A random distribution of interstitial oxygen in RuSi (space group Pm-3m) (6.1 defects per 100 lattice sites) was studied in LDA on PBEsol geometries, where its density of states at the Fermi level equals 0.22 states/(eV atom).